Calculated properties

Compound & Space group & Method & Result \\
\hline
Cs2KInCl5 & Cmc21 & r²SCAN+rVV10 & nearest-neighbour bond length d(In–Cl) 2.55 angstrom; nearest-neighbour bond length d(K–Cl) 3.08 angstrom; nearest-neighbour bond length d(Cs–Cl) 3.36 angstrom \\
Ca$_{2}$Sc$_{2}$Sb$_{2}$O & I4/mmm & r2SCAN & ⟨q$_{Bader}$⟩(Ca) 1.39 e; ⟨q$_{Bader}$⟩(Sc) 1.46 e; ⟨q$_{Bader}$⟩(Sb) -2.08 e; ⟨q$_{Bader}$⟩(O) -1.53 e \\
Cs$_{2}$NiVS$_{4}$ & C2/c & r²SCAN+rVV10 & energy above the hull (EAH) 0.0 meV atom⁻¹; energy of cohesion 4.20 eV/atom; density 3.75 g/cm³ \\
B20 RhGe & P2$_{1}$3 & r2SCAN & colour parameter L* 77; color coordinate a* -5; CIELAB b* 0.00; chroma in the CIE L*a*b* colour space 5 \\